Formula	Symmetry	Case	Functional	Remark	Result
cubic ZrB12 (zirconium dodecaboride)	Fm-3m, no. 225	-1.2% isotropic strain within the (111) plane	r2SCAN meta-GGA	-	lowest optical phonon at the zone centre (negative if imaginary) 191.1 cm⁻¹
Na2SrSiSe4	I-42m	-	HSE12s	-	calculated band gap 3.2 eV
orthorhombic Nb15Co	Cmmm, no. 65	-	HSE06 hybrid DFT	doubtful: it includes the strain energy of another functional's geometry	formation energy 0.0 eV per atom
trigonal ordered Hf0.5Ti2.5C2	P3m1, no. 156	at p = 4 GPa	GFN1-xTB (tight binding)	-	volume 12 Å³ per atom
rhombohedral LiLa2FeO6	R-3, no. 148	under uniaxial strain of -1.5% in the [0001] direction	DFT (PBEsol)	not the ground state	electron effective mass 1.08 electron masses
monoclinic Zr8Ir5RhNi2	Cm, no. 8	-	DFT (PBEsol)	-	density of states within about 0.4 eV of the Fermi level 0.706 states/eV per atom
orthorhombic Cr3C	Pnma, no. 62	-	r²SCAN+rVV10	-	volume 9 Å³ per atom
orthorhombic Zn3HgSe2Te2	Amm2, no. 38	-	HSE06 hybrid DFT	-	volume 28 Å³ per atom